Bi2NbZr6 (#189) by r2SCAN → magnitude of CQ(Bi) 35.6 MHz, highest-frequency Bi NQR line 5.93 MHz
NiPdZn2 (P4/mmm) by r2SCAN → magnitude of CQ(Pd) 82.2 MHz, highest-frequency Pd NQR line 24.7 MHz, electric field gradient Vzz at Zn -1.64 ×10²¹ V/m², asymmetry parameter η of the Zn EFG tensor 0.63, magnitude of CQ(Zn) 4.83 MHz, highest-frequency Zn NQR line 1.36 MHz
GaHfPt2 (#194) by r2SCAN → magnitude of CQ(Ga) 47.3 MHz, highest-frequency Ga NQR line 23.7 MHz
SnBi3K3S8 (#166) by r2SCAN+rVV10 → magnitude of CQ(Bi) 37.0 MHz, highest-frequency Bi NQR line 5.93 MHz, electric field gradient Vzz at Sn 1.19 ×10²¹ V/m², asymmetry parameter η of the Sn EFG tensor 0.00
SrMg2PtZn (I4mm) by r2SCAN → magnitude of CQ(Mg) 5.20 MHz, highest-frequency Mg NQR line 1.45 MHz, electric field gradient Vzz at Zn -6.50 ×10²¹ V/m², asymmetry parameter η of the Zn EFG tensor 0.00, magnitude of CQ(Zn) 19.2 MHz, highest-frequency Zn NQR line 5.76 MHz
TaNbNiRh (P4mm) by r2SCAN → magnitude of CQ(Nb) 20.4 MHz, highest-frequency Nb NQR line 3.39 MHz, electric field gradient Vzz at Ni -3.86 ×10²¹ V/m², asymmetry parameter η of the Ni EFG tensor 0.00, magnitude of CQ(Ni) 15.1 MHz, highest-frequency Ni NQR line 7.55 MHz
V2TaTi2B6 (#65) by r2SCAN → magnitude of CQ(Ta) 781 MHz, highest-frequency Ta NQR line 167 MHz, electric field gradient Vzz at V 2.22 ×10²¹ V/m², asymmetry parameter η of the V EFG tensor 0.47, magnitude of CQ(V) 2.79 MHz, highest-frequency V NQR line 0.585 MHz
HfGe2F8 (#12) by r2SCAN+rVV10 → magnitude of CQ(Ge) 101 MHz, highest-frequency Ge NQR line 16.8 MHz
C17H13NOS2 (#2) by r2SCAN+rVV10 → magnitude of CQ(N) 3.03 MHz, highest-frequency N NQR line 2.40 MHz
HfCd2BiO6 (#146) by r2SCAN → magnitude of CQ(Hf) 259 MHz, highest-frequency Hf NQR line 55.6 MHz
Pd3MnLa2Ge4 (#115) by r2SCAN → magnitude of CQ(Mn) 1.76 MHz, highest-frequency Mn NQR line 0.527 MHz
KNaTeBr6 (P312) by r2SCAN+rVV10 → magnitude of CQ(Na) 0.455 MHz, highest-frequency Na NQR line 0.228 MHz, electric field gradient Vzz at Te 0.35 ×10²¹ V/m², asymmetry parameter η of the Te EFG tensor 0.00, electric field gradient Vzz at Br 39.1 ×10²¹ V/m², asymmetry parameter η of the Br EFG tensor 0.14